Calculated properties

Sc5Zr3N8 in R-3m
functional: r2SCAN
magnetic moment per atom: 0.00 μB per atom

Sc2NiAl8 in P4/mmm
functional: r2SCAN
magnetic moment per atom: 0.00 μB per atom

Y8CN3 in R-3m
functional: r2SCAN
magnetic moment per atom: 0.00 μB per atom

Zn2Sn2As3N in C2
functional: r2SCAN
magnetic moment per atom: 0.00 μB per atom

α-Ta2C in P-3m1
functional: r2SCAN+rVV10
magnetic moment per atom: 0.00 μB per atom

La in Im-3m
functional: r2SCAN+rVV10
remark: the magnetic order is undecided
magnetic moment per atom: 0.55 μB per atom

Cu3ScSe3 in R-3
functional: r2SCAN
magnetic moment per atom: 0.00 μB per atom

Cd2AsBr in I-42d
functional: r2SCAN+rVV10
magnetic moment per atom: 0.00 μB per atom

SrAu2Al2 in I4/mmm
functional: r2SCAN
magnetic moment per atom: 0.00 μB per atom

Mn3Co4Al in Im-3m
functional: r2SCAN
magnetic moment per atom: 1.51 μB per atom

Ba2Cu2O3 in C2/m
functional: r2SCAN
magnetic moment per atom: 0.00 μB per atom

MgCuGa in Amm2
functional: r2SCAN
magnetic moment per atom: 0.00 μB per atom